{"formula": "amorphous InGaZnO4", "case": "Ga atom (bonded to 4 O; 3.32 Å from the defect) at an O vacancy (charge 0; the missing O was bonded to 1 In and 3 Zn; nearest metals Zn at 1.6 Å, Zn at 1.8 Å, In at 1.9 Å, Zn at 2.5 Å and Ga at 3.3 Å)", "xc": "r2SCAN meta-GGA", "remark": "not checked against measurements; a learned potential made the glass; with the core hole its sign may differ", "Ga 1s BE shift (initial state only) vs. mean Ga BE of the defect-free film [eV]": -0.35, "initial-state chemical shift of the Ga 1s XPS binding energy from the same atom's defect-free value [eV]": 0.01}